{"formula": "β-trisilicon tetranitride", "case": "platinum-for-silicon substitution, charge -3, spin 1/2, about C1 symmetry, nucleus: N with 3 Si at 1.72 to 1.77 Å, 4.77 Å from the atom with the most spin", "xc": "r2SCAN on HSE06 geometries", "quadrupole coupling eQVzz/h of ¹⁴N [MHz]": -2.29, "net spin on the atom (in its Voronoi cell) [electrons]": 0.015}